Computed values

Within MP2 (PySCF, basis: jun-cc-pV(Q+d)Z), the insertion of SiH(NH2) into H3Si-PH2 is found to have a reaction energy of -162.29 kJ/mol.
Within HSE06 (PySCF), the insertion of SiH(OH) into H3Si-Cl is found to have a reaction energy of -195.57 kJ/mol.
the insertion of GeH(NH2) into FH2Si-Cl was studied in MP2 (PySCF), where its reaction energy equals -54.55 kJ/mol.
Within CCSD(T) (PySCF, basis: cc-pV(T+d)Z), the pathway for AlF insertion into the H$_{3}$Si-SH bond is found to have a reaction energy of -113.37 kJ/mol.
H$_{3}$Si–Cl bond activation via AlCl insertion was studied in r2SCAN (PySCF), where its reaction energy equals -154.09 kJ/mol.
the pathway for AlCl insertion into the ClH$_{2}$Si-OH bond was studied in CCSD(T) (PySCF, basis: cc-pV(T+d)Z), where its reaction energy equals -90.34 kJ/mol.
Within CCSD(T) (PySCF, basis: cc-pV(T+d)Z), the pathway for Al(CH$_{3}$) insertion into the H$_{3}$C-SiH$_{3}$ bond is found to have a reaction energy of -105.22 kJ/mol.
the pathway for Al(CH$_{3}$) insertion into the H$_{3}$Si-SiH$_{3}$ bond was studied in MP2 (PySCF, basis: jun-cc-pV(Q+d)Z), where its reaction energy equals -115.87 kJ/mol.